r²SCAN gives intermetallic MoCu3 (Pm-3n, no. 223) a magnetic moment of 0.7 μB per atom.